LaPd4ZnAl2 (R-3m), neutral La-on-Al antisite, 32-atom cell, from the pure elements
functional: PBEsol
formation energy: 1.10 eV

Sn3La5Br (P63/mcm), Vac_{Br}⁰, 36-atom cell, chemical potentials of the pure elements
functional: r2SCAN+SOC
remark: doubtful: it includes the strain energy of another functional's geometry
formation energy: 3.69 eV

Ga3Ti10As3 (P-62m), Vac_{Ti}⁰ (next to 3 As, 3 Ga and 2 Ti), 48-atom cell, chemical potentials of the pure elements
functional: HSE06
remark: doubtful: it includes the strain energy of another functional's geometry
formation energy: 2.49 eV

ordered Ga0.125Al0.875As (Amm2), Vac_{As}⁰ (site 3 of 5), 64-atom cell, chemical potentials of the pure elements
functional: PET-OMat-S (machine-learned potential)
formation energy: 3.66 eV

Au3PtSc4 (Pmmm), Vac_{Au}⁰ (8-fold site), 32-atom cell, chemical potentials of the pure elements
functional: HSE06
remark: doubtful: it includes the strain energy of another functional's geometry
formation energy: 1.86 eV

CaPtAuAl2 (P4/nmm), neutral Ca-on-Au antisite, 30-atom cell, from the pure elements
functional: PET-OMAD-S (machine-learned potential)
formation energy: 1.54 eV

ordered In0.125Ga0.875Se0.5S0.5 (Pm), Vac_{Se}⁰ (site 2 of 4), 32-atom cell, chemical potentials of the pure elements
functional: HSE06+D3(BJ)
remark: doubtful: it includes the strain energy of another functional's geometry
formation energy: 3.41 eV

CaGe3S4 (Pm), Vac_{S}⁰ (site 4 of 4), 32-atom cell, chemical potentials of the pure elements
functional: r2SCAN+rVV10
remark: doubtful: it includes the strain energy of another functional's geometry
formation energy: 1.81 eV

AgCuIn2Bi2 (F222), neutral Bi-on-Ag antisite, 36-atom cell, from the pure elements
functional: BEEF-vdW
remark: doubtful: it includes the strain energy of another functional's geometry
formation energy: 1.35 eV

BiCd2AsO6 (Cmc21), H_{i}⁰, 40-atom cell, chemical potentials of the pure elements
functional: r²SCAN
formation energy: 1.30 eV

Ti3Au2In (P4/mmm), neutral In interstitial, 24-atom cell, from the pure elements
functional: PBEsol
remark: doubtful: two programs disagree under PBEsol
formation energy: 4.37 eV

Ga4Al4Se7S (P3m1), neutral Se-on-Ga antisite (site 1 of 4), 48-atom cell, from the pure elements
functional: LDA
remark: doubtful: it includes the strain energy of another functional's geometry
formation energy: 2.42 eV

Ag2PtBa4 (P-1), Ag_{Pt}⁰, 35-atom cell, chemical potentials of the pure elements
functional: MACE-MPA-0 (machine-learned potential)
formation energy: 1.40 eV

ordered NbWS2.5Se1.5 (Cm), Vac_{S}⁰ (site 5 of 5), 24-atom cell, chemical potentials of the pure elements
functional: HSE06
remark: doubtful: it includes the strain energy of another functional's geometry
formation energy: 2.21 eV

La6CO5 (C2/m), H_{i}⁰, 36-atom cell, chemical potentials of the pure elements
functional: TM
remark: doubtful: it includes the strain energy of another functional's geometry
formation energy: -0.12 eV

MoTiW2Si4 (Pmm2), Vac_{Si}⁰ (next to 4 Mo, 6 Si and 2 W), 32-atom cell, chemical potentials of the pure elements
functional: r²SCAN
formation energy: 2.62 eV

germanium telluride (GeTe), Vac_{Ge}⁰ in a sheet, 36-site supercell, μ_Ge at the Ge-rich limit
functional: r²SCAN
formation energy: 0.84 eV

Ga4Co2Hf3 (P3), Ga_{Hf}⁰, 27-atom cell, chemical potentials of the pure elements
functional: r²SCAN
formation energy: 1.95 eV

C2BiO3 (C2/m), Vac_{O}⁰ (5-fold site), 36-atom cell, chemical potentials of the pure elements
functional: OFR2
remark: doubtful: it includes the strain energy of another functional's geometry
formation energy: 3.59 eV

NiCo5NbTa (P4/mmm), Vac_{Co}⁰ (next to 8 Co and 4 Nb), 32-atom cell, chemical potentials of the pure elements
functional: PBEsol
formation energy: 2.33 eV

Pt12AgZn3 (P4/mmm), neutral Zn vacancy (site 2 of 2), 32-atom cell, from the pure elements
functional: r2SCAN+SOC
remark: doubtful: it includes the strain energy of another functional's geometry
formation energy: 2.05 eV

Al2B4N5As (R3), neutral B interstitial, 48-atom cell, from the pure elements
functional: PBEsol
formation energy: 2.25 eV

Pt4HfSe10 (P-3m1), H_{i}⁰, 45-atom cell, chemical potentials of the pure elements
functional: mBEEF
remark: doubtful: it includes the strain energy of another functional's geometry
formation energy: 1.22 eV

WV15 (Cmmm), Va_{V}⁰ (site 1 of 7), 32-site supercell, μ_W at the W-rich limit
functional: PET-OMAD-S (machine-learned potential)
formation energy: 2.41 eV